Calculated properties

According to r2SCAN+rVV10, polar orthorhombic (Pca21) ZrO2 with Al on 6.25% of the cation sites and compensating vacancies on 1.56% of the O sites ((001) film at -2% biaxial strain, one quasi-random Zr30Al2O63 cell, single domain, axis 1 the long one and 3 along the polarization as counted from fluorite) has a clamped-ion elastic constant C33 of 457 GPa.
According to r2SCAN+rVV10, Tb-substituted polar orthorhombic Hf0.5Zr0.5O2 with Tb on 12.5% of cation sites and 3.12% of the O sites vacant to compensate it (cell and ions relaxed to zero stress, single Hf14Zr14Tb4O62 SQS cell, single-domain state, 1 along the long axis, 3 along P measured from the fluorite phase) has a clamped-ion elastic constant C33 of 421 GPa.